| formula | space group | system | experiment | functional | remark | result |
|---|---|---|---|---|---|---|
| ordered Ge₀.₂₅Si₀.₇₅O₂ | Cmmm, No. 65 | - | - | SevenNet-0+D3(BJ) (machine-learned potential) | - | heat of formation -2.50 eV/atom |
| zinc metasilicate | C2/m, No. 12 | neutral O self-interstitial, supercell size: 30 atoms | - | PBE0 | doubtful | calculated largest spacing between adjacent energy levels near the Fermi level 2.922 eV |
| ordered Zr₀.₅Ti₀.₅Si(010) | Pmc2₁, No. 26 | slab thickness = 15.4 Å | - | BLYP | doubtful: it includes the strain energy of another functional's geometry | surface energy per unit area 1.74 J m⁻² |
| zinc-blende germanium carbide | F4̄3m, No. 216 | substitutional P on the C site, x_P = 12.5% | - | rSCAN | - | calculated largest spacing between adjacent energy levels near the Fermi level 0.490 eV; calculated energy gap between occupied and unoccupied states 0.000 eV |
| ordered In₀.₂₅Ga₀.₇₅Se₀.₅S₀.₅ | P3m1, No. 156 | - | - | PBE+D3(BJ) | - | lattice parameter a 3.750 angstrom; c-axis length 15.88 angstrom |
| wurtzite aluminium nitride(101̄0) | - | slab thickness = 8.1 Å | AlN (P63mc): electron affinity 1.9 eV | vdW-DF-cx | - | EA 3.05 eV |
| HgGeNAs(112̄0) | P3m1, No. 156 | slab thickness = 5.8 Å | - | PBEsol+D3(BJ) | - | EA 4.79 eV |
| SnCsI₂Br perovskite | P4/mmm, No. 123 | - | - | rSCAN | - | m_e* 0.09 mₑ |
| BiSbSe₂Te | R3m, No. 160 | nanosheet, 1-layer | bulk BiSbSe2Te (phase not stated): band gap 0.3 eV (single crystal, approximate, bulk gap of topological insulator) | HSE06 hybrid DFT | - | calculated electronic band gap 1.22 eV |
| HfTiSi | Cmcm | (001) surface, 4.3 Å film | - | DFT (PBE) | doubtful: it includes the strain energy of another functional's geometry | surface energy per unit area 1.42 J m⁻² |
| MnCdTe₂(112̄0) | P3̄m1, No. 164 | slab thickness = 8.1 Å | - | DFT (PBEsol) | - | max. atomic spin moment m_s 4.151 μ_B |
| ThCr2Si2-type Co₂BaAs₂ | I4/mmm, No. 139 | - | - | DFT (PBE) | - | electronic density of states near the Fermi level (within about 0.4 eV) 0.779 states/eV per atom; spin polarization near E_F 17.31 %; max. atomic spin moment m_s 0.488 μ_B |